Computed values

Q: What does HSE06 give for interstitial Cu in a-Si2N2O (remark: this method missed its lab check in oxides; a learned potential made the glass; only 2 of 6 sites gave a value)?
A: The standard deviation over sites of the vertical level above valence band (charge +1 to +2) is 0.26 eV.